Computed values

DFT (r2SCAN) run on a-InGaZnO4 (low density, 4.75 g/cc), Ga atom (neighbours O at 1.84, 1.86, 1.91 and 1.94 Å; nearest metal Ga at 2.81 Å; 4.01 Å from the defect) at an O vacancy with two H 3.0 Å away (charge +1; as H2; the missing O was bonded to 1 Ga and 2 Zn; the metals nearest to the vacant site are Ga at 1.8 Å, Zn at 2.6 Å, Zn at 2.8 Å, In at 3.1 Å and Ga at 3.7 Å) (remark: a learned potential made the glass; the structure isn't a minimum in HSE06; this form is never the stable one in HSE06) finished: l = 0 component of the spin population in the atom's PAW augmentation sphere = 0.002 electrons, p contribution to the atom's net spin in its projector augmented-wave (PAW) sphere = -0.001 electrons, d spin density integrated over the atom's PAW sphere = 0.002 electrons